{"compound": "rhombohedral EuOF", "method": "WC", "DOS within ~0.2 eV of EF [states/eV per atom]": 1.480, "spin polarisation in the vicinity of the Fermi level [%]": 100, "maximum local spin moment [Bohr magnetons]": 6.088}
{"compound": "GaPdBa", "space_group": "P63/mmc", "method": "rev-vdW-DF2", "elastic tensor component C33 [GPa]": 53.95, "elastic tensor component C44 [GPa]": 10.00, "VRH Poisson's ratio": 0.409}
{"compound": "SnGe3Se3Te", "space_group": "Amm2", "method": "BEEF-vdW", "mean atomic volume [Å³ per atom]": 26.9}
{"compound": "InHg2CuS4", "space_group": "Pmn21", "system": "Si substitutional on In, 1-in-4 replacement", "method": "optB86b-vdW", "calculated gap between the highest occupied and lowest unoccupied levels [eV]": 0.000}
{"compound": "VNi12Sb3", "space_group": "P4/mmm", "method": "GGA-PBEsol", "incompressibility [GPa]": 202}
{"compound": "Al2InAsSb2", "space_group": "P1", "system": "neutral missing Sb atom (next to 1 Al and 3 In), 48-atom cell, chemical potentials of the pure elements", "method": "GGA-PBEsol", "remark": "doubtful", "defect formation energy [eV]": 1.58}
{"compound": "AlB2-type ScB2", "system": "Ga substitutional on Sc, Ga doping level: 12.5%", "method": "SOGGA", "DOS within ~0.4 eV of EF [states/eV per atom]": 0.285}
{"compound": "PdTeSe", "space_group": "P21/m", "system": "(010) surface, 7.8 Å thin film", "method": "GGA-PBEsol", "γ_surf [J/m²]": 0.79}
{"compound": "ordered InP0.2As0.8", "space_group": "Imm2", "system": "(100) surface, 8.5 Å thin film", "method": "GGA-PBEsol", "electron affinity χ [eV]": 4.05}
{"compound": "ZnIrCrTi", "space_group": "F-43m", "system": "(110) surface, 6.4 Å thin film", "method": "GGA-PBEsol", "mean nearest-neighbour distance [Å]": 2.498, "film thickness (nucleus to nucleus) [Å]": 4.608, "closest atom–atom distance [Å]": 2.412}
{"compound": "A15 PdV3", "system": "Nb substitutional on Pd, 1-in-8 replacement", "method": "r²SCAN+SOC", "DOS within ~0.4 eV of EF [states/eV per atom]": 1.158}
{"compound": "Ga9Au10Zn2Sb9", "space_group": "P3", "system": "long dopant–dopant distance", "method": "r2SCAN meta-GGA", "remark": "doubtful: the reference from which the result counts may be unsound", "pair interaction energy (negative = attractive) [eV]": -0.195}
{"compound": "AuAg4", "space_group": "R-3m", "system": "(10-11) surface, 7.4 Å film", "method": "HSE12s", "calculated bandgap energy [eV]": 0.00}
{"compound": "GaCrTaC", "space_group": "P-6m2", "system": "Zr substitutional on Ta, 1-in-8 replacement", "method": "HSE06 hybrid DFT", "substitution energy E_sub [eV]": -0.35}
{"compound": "CdHg4Te5", "space_group": "I-4m2", "system": "(100) surface, 4.6 Å film", "method": "r2SCAN meta-GGA", "electron affinity χ [eV]": 3.69}
{"compound": "pyrite-type GeN2", "system": "Au substitutional on Ge, 1-in-8 replacement", "method": "r2SCAN meta-GGA", "lattice parameter a [Å]": 4.738, "average distance from the dopant site to its 6 nearest neighbors [Å]": 2.135, "relative variation of the volume per atom [%]": 3.564}
{"compound": "Sn3S4Te2", "space_group": "C2/m", "method": "rVV10", "DOS within ~0.4 eV of EF [states/eV per atom]": 0.233, "highest Gamma-point phonon wavenumber of the calculated cell [cm⁻¹]": 281.1}
{"compound": "TaKO3", "space_group": "R-3", "system": "(11-20) surface, 10.9 Å thin film", "method": "PET-OMAD-S+D3(BJ) (machine-learned potential)", "γ_surf [J/m²]": 0.88}
{"compound": "Sn2Pb3SeTe4", "space_group": "Imm2", "system": "(100) surface, 8.9 Å thin film", "method": "DFT-LDA", "calculated bandgap energy [eV]": 0.48}
{"compound": "Sc2LaO4", "space_group": "Fd-3m", "system": "neutral Sc-on-La antisite defect, 56 atoms/cell", "method": "r2SCAN meta-GGA", "mean radial displacement of the defect's first coordination shell (positive outward) [Å]": -0.233, "maximum displacement of a host atom from its unrelaxed position [Å]": 0.233}
{"compound": "Ga4In3CdZn4", "space_group": "I4mm", "method": "GGA-PBEsol", "mean atomic volume [Å³ per atom]": 18.9}
{"compound": "Heusler SnCo2Hf", "system": "Ni substitutional on Co, 1-in-16 replacement", "method": "MACE-MPA-0 (machine-learned potential)", "substitution energy E_sub [eV]": -0.16}
{"compound": "ZrICl", "space_group": "C2/m", "system": "nanosheet, number of layers: 2", "method": "r²SCAN+D3(BJ)", "calculated Eg (direct) [eV]": 0.748}
{"compound": "In4Ag6Sr", "space_group": "P3", "system": "Tl substitutional on In (11-fold site), 1-in-12 replacement", "method": "OFR2", "DOS within ~0.4 eV of EF [states/eV per atom]": 0.391}